Relaxed structures from a DFT study of O on P's site next to a vacancy of Ga in GaP (F-43m)

They can include metastable forms, forms that only their symmetry keeps from distorting, and reference structures, such as a clean host or a free molecule. Many lattices were held, and may come from another functional. Learned potentials proposed many of the starting structures, and made any amorphous part.

A supercell with the defect (107 Ga, 1 O and 107 P atoms, charge -1, net moment 1 μB), relaxed in HSE06:
215
Lattice="0 0 16.3558 0 16.3559 0 -16.3559 0 0" pbc="T T T"
Ga -8.187 2.713 0.006
Ga -10.915 5.447 0.008
Ga -5.461 5.443 -0.001
Ga -0.001 5.441 0.003
Ga -13.64 8.189 0.008
Ga -8.186 8.182 0.003
Ga -10.927 10.913 0.009
Ga -5.444 10.913 0.005
Ga -0.02 10.921 0.032
Ga -8.182 13.632 0.008
Ga -5.436 16.353 0.001
Ga -13.651 2.661 0.064
Ga -13.752 13.614 0.097
Ga -2.663 13.697 0.062
Ga -10.972 16.338 0.063
Ga -0.102 16.285 0.072
P -4.072 12.267 1.349
P -15.017 1.269 1.44
P -9.555 1.348 1.374
P -4.072 1.353 1.369
P -12.276 4.075 1.371
P -6.82 4.078 1.368
P -1.361 4.078 1.364
P -14.994 6.81 1.363
P -9.549 6.817 1.369
P -4.097 6.801 1.362
P -6.819 9.543 1.362
P -1.381 9.515 1.35
P -12.285 9.555 1.377
P -9.552 12.272 1.368
P -6.809 14.99 1.363
P -15.14 12.286 1.479
P -1.225 14.839 1.486
P -12.371 14.983 1.461
Ga -2.645 16.276 2.626
Ga -16.353 2.711 2.728
Ga -10.914 2.714 2.733
Ga -5.437 2.712 2.72
Ga -8.179 5.45 2.727
Ga -2.722 5.442 2.726
Ga -13.632 5.451 2.73
Ga -10.914 8.19 2.729
Ga -5.446 8.183 2.724
Ga -0.004 8.18 2.721
Ga -13.695 10.93 2.711
Ga -8.182 10.911 2.728
Ga -2.679 10.934 2.728
Ga -10.922 13.63 2.731
Ga -5.426 13.622 2.717
Ga -8.172 16.347 2.728
Ga -13.735 16.274 2.948
P -1.209 12.306 3.918
P -1.284 1.268 4.064
P -12.272 1.362 4.122
P -6.803 1.353 4.087
P -14.988 4.085 4.093
P -9.541 4.08 4.094
P -4.057 4.054 4.092
P -12.263 6.813 4.092
P -6.814 6.816 4.091
P -1.362 6.811 4.087
P -14.994 9.527 4.095
P -4.074 9.55 4.073
P -9.572 9.575 4.094
P -12.362 12.348 4.081
P -6.809 12.27 4.083
P -9.546 14.995 4.092
P -4.049 14.99 4.057
O -14.682 15.304 4.4
Ga -2.612 13.593 5.318
Ga -16.136 16.273 5.35
Ga -8.16 2.723 5.449
Ga -2.661 2.66 5.429
Ga -5.43 5.44 5.443
Ga -16.351 5.451 5.449
Ga -13.635 8.176 5.448
Ga -8.183 8.201 5.446
Ga -2.719 8.19 5.443
Ga -5.428 10.914 5.439
Ga -0.036 10.936 5.384
Ga -10.963 10.963 5.44
Ga -8.173 13.632 5.444
Ga -13.727 13.85 5.359
Ga -5.419 16.331 5.426
Ga -10.884 0.018 5.469
Ga -13.608 2.752 5.473
Ga -10.892 5.459 5.454
P -15.004 12.345 6.718
P -1.265 14.978 6.709
P -4.067 1.347 6.797
P -14.958 1.362 6.81
P -9.519 1.372 6.828
P -12.248 4.108 6.833
P -6.801 4.088 6.813
P -1.354 4.074 6.804
P -14.99 6.813 6.819
P -9.535 6.829 6.817
P -4.08 6.817 6.808
P -12.277 9.555 6.805
P -6.806 9.554 6.806
P -1.349 9.552 6.801
P -9.55 12.277 6.805
P -4.032 12.287 6.759
P -12.271 15.024 6.811
P -6.8 14.992 6.804
Ga -13.643 10.963 8.117
Ga -5.415 13.626 8.143
Ga -2.661 16.335 8.106
Ga -13.611 0.018 8.198
Ga -16.348 2.714 8.167
Ga -10.892 2.731 8.188
Ga -5.432 2.715 8.166
Ga -2.718 5.446 8.166
Ga -13.628 5.459 8.189
Ga -8.17 5.456 8.175
Ga -16.354 8.19 8.168
Ga -10.908 8.195 8.174
Ga -5.448 8.182 8.169
Ga -8.179 10.913 8.167
Ga -2.718 10.911 8.154
Ga -16.349 13.629 8.158
Ga -10.915 13.636 8.166
Ga -8.161 16.35 8.178
P -1.351 1.347 9.524
P -6.802 1.361 9.539
P -14.988 4.08 9.54
P -9.533 4.097 9.549
P -4.081 4.085 9.535
P -12.266 6.829 9.546
P -6.811 6.82 9.538
P -1.356 6.816 9.532
P -4.085 9.549 9.528
P -14.988 9.574 9.509
P -9.541 9.552 9.54
P -12.276 12.277 9.53
P -6.805 12.277 9.522
P -1.357 12.271 9.528
P -14.99 14.995 9.535
P -9.545 14.996 9.534
P -4.051 14.995 9.502
P -12.253 1.374 9.561
Ga -13.632 2.724 10.92
Ga -8.173 2.721 10.908
Ga -2.719 2.712 10.893
Ga -5.449 5.449 10.899
Ga 0.001 5.45 10.901
Ga -10.907 5.456 10.911
Ga -13.636 8.201 10.897
Ga -8.18 8.182 10.902
Ga -2.724 8.181 10.894
Ga -10.914 10.913 10.902
Ga -5.452 10.909 10.895
Ga 0.001 10.91 10.898
Ga -13.636 13.633 10.907
Ga -8.18 13.632 10.9
Ga -2.718 13.632 10.898
Ga -16.353 16.347 10.907
Ga -5.431 16.346 10.889
Ga -10.901 16.352 10.918
P -14.994 1.355 12.276
P -9.541 1.362 12.279
P -4.083 1.356 12.263
P -12.268 4.089 12.28
P -6.813 4.089 12.268
P -1.358 4.079 12.26
P -14.991 6.816 12.268
P -9.543 6.82 12.271
P -4.089 6.816 12.26
P -6.819 9.547 12.263
P -1.364 9.543 12.261
P -12.275 9.554 12.275
P -14.998 12.271 12.27
P -9.558 12.277 12.276
P -4.09 12.269 12.259
P -12.275 14.992 12.278
P -6.816 14.994 12.265
P -1.362 14.99 12.272
Ga -10.914 2.716 13.649
Ga -5.453 2.716 13.628
Ga -0.005 2.714 13.642
Ga -8.182 5.45 13.633
Ga -2.727 5.443 13.62
Ga -10.913 8.182 13.634
Ga -5.455 8.179 13.627
Ga -0.005 8.181 13.633
Ga -8.186 10.909 13.631
Ga -2.724 10.911 13.633
Ga -5.446 13.634 13.635
Ga -8.192 16.347 13.649
Ga -2.725 16.353 13.644
Ga -13.637 5.441 13.651
Ga -13.644 10.915 13.651
Ga -10.935 13.629 13.663
Ga -0.008 13.623 13.651
Ga -13.653 16.335 13.656
P -12.284 1.348 15.013
P -6.818 1.356 14.999
P -1.358 1.358 15.003
P -14.989 4.054 15.024
P -9.546 4.086 15.001
P -4.093 4.086 14.989
P -12.274 6.818 15.002
P -6.822 6.817 14.994
P -1.364 6.801 14.986
P -15.008 9.549 15.006
P -9.554 9.549 14.999
P -4.094 9.537 14.988
P -12.321 12.287 15.046
P -6.82 12.269 14.993
P -1.382 12.269 15.003
P -15.026 14.997 15.023
P -9.578 14.996 15.031
P -4.081 14.982 15
Ga -2.734 8.162 16.349
Ga -2.73 2.716 16.352
